With HISS, we obtain for FrRb2TaTe4 [I-42m] a calculated Eg^dir of 2.323 eV and a hole effective mass mh* harmonically averaged over directions of 0.900 m_0.